Simulation summary

Compound, Space group, Method, Remark, Total magnetic moment per atom [Bohr magnetons per atom], observed
Fe10 Si2 Sm1, "Immm, no. 71", DFT (r2SCAN), 4f moments left out, 1.87, "Fe10 Si2 Sm1 (ThMn12 type, I4/mmm): saturation moment per atom 1.18 μB (293 K)"
As4 Bi3 Sc1, "R-3m, no. 166", r2SCAN+rVV10, -, 0.00, -
strontium peroxide (SrO2), "R-3, no. 148", DFT (r2SCAN), -, 0.00, -
tetradymite-type Bi2Te2Se, R-3m, rev-vdW-DF2, -, 0.00, -
Cr6 Ru1, "R-3, no. 148", DFT (r2SCAN), -, 0.00, -
Ca1 N2 Ti1, "I41/amd, no. 141", DFT (r2SCAN), -, 0.00, -
AgSbO3, C2/m, DFT (r2SCAN), -, 0.00, -
Ag1 Cr1 Ir2, "Pmma, no. 51", DFT (r2SCAN), -, 0.00, -
Be4 Mg1 Se5, "P21, no. 4", r2SCAN+rVV10, -, 0.00, -
CuGaO3, R-3, DFT (r2SCAN), -, 0.00, -
Pd3 Ru2 Sb5, "I4/mmm, no. 139", r2SCAN+rVV10, -, 0.00, -
Nb4Cr3Cu3, P-3m1, DFT (r2SCAN), -, 0.00, -